Crystal, System, Method, Remark, Result
SiF4 on hydroxylated monoclinic HfO2(001) with 7.6 bridging OH per nm², "molecular adsorption, coverage 0.95 nm⁻²", rev-vdW-DF2//r2SCAN+rVV10, not checked against measurements, "adsorption energy, defined as E(adsorbate/surface) − E(surface) − E(free adsorbate) -1.15 eV"
wurtzite gallium mononitride, "beryllium-for-gallium substitution (Be_Ga), charge 0, spin 1/2, about C3v symmetry, nucleus: Ga with 4 N at 1.95 to 1.97 Å, 5.13 Å from the atom with the most spin, mean of 3 alike", HSE06, the isotropic part lacks core polarization, A_iso(⁶⁹Ga) -2.78 MHz; ⁶⁹Ga anisotropic hyperfine parameter b (A∥ = a + 2b) 1.38 MHz
gaseous CFBr, name: bromofluoromethylene, G0W0@ωB97X-D3(BJ)//ωB97X-D3(BJ), not checked against measurements, "ionisation energy of occupied level 6, counted from the highest, degenerate levels grouped 22.4 eV; ionisation energy of occupied level 7, counted from the highest, degenerate levels grouped 25.9 eV; ionisation energy of occupied level 8, counted from the highest, degenerate levels grouped 40.3 eV"
clean AlN(000-1)-2×2 with Al adatoms, "reaction GeH4(g) → GeH3* + H* (dissociative adsorption; GeH3 goes to the Al adatom and H to the N rest atom) at an adatom and the nearest rest atom (bare Al and bare N), 1.00 nm² cell", HSE06-D3(BJ)//r2SCAN+rVV10, not checked against measurements; other bonds change too; the product isn't quite the equation's, "reaction energy with the separated reactants as the zero of energy, to the product -2.30 eV"